formula, space group, case, theory, remark, average electron effective mass [m_e]
In2Al5P7, R3m, on the lattice of In2Ga5P7, GGA-PBE, -, 0.37
MgO2Sn, "P4mm, tetragonal", in the unit cell of CdSnO2, rev-vdW-DF2, doubtful, 0.54